Computed values

IrLiO2 in P-3m1; DFT (r2SCAN) (remark: without LO-TO splitting); top optical phonon 517 cm⁻¹